First-principles data

Crystal, Symmetry, System, Theory, Result
NbCoGe, F-43m, -, LDA, calculated band gap 1.1 eV
Pt₃Ti₂Hf₃, P6₃/mcm, -, SCAN, density of states within about 0.4 eV of the Fermi level 0.793 states/eV per atom
GaIr₂TiLa, I4̄m2, "(100)-oriented surface, 4.1 Å slab", PBEsol, surface energy 1.6 J/m²
GaHf₂As₃, P4̄m2, "Al-for-Ga substitution (Al_Ga), 1 in every 8 substituted", PBEsol, substitution energy 0.0 eV
AlGeSe, C2/m, -, DD-RSH-CAM, calculated band gap 1.6 eV
Pt5Pd, P4/mmm, "(110) surface, 7.8 Å film", GAM, density of states within about 0.2 eV of the Fermi level 1.821 states/eV per atom
ZrSc₂N₃, P3̄m1, "Ti-for-Zr substitution (Ti_Zr), 1 in every 4 substituted", r2SCAN+SOC, substitution energy 0.3 eV
Au₂SrSiSe₄, I222, -, r2SCAN, lattice constant a 6.579 Å; lattice constant b 7.744 Å; lattice constant c 8.438 Å